TiYBr$_{6}$ (R3, rhombohedral) was studied in BEEF-vdW (remark: doubtful: the cell and its end members may not have kept one structure), where its energy of mixing from YBr3 and TiBr3 in the R-3 structure equals 25.47 meV/atom.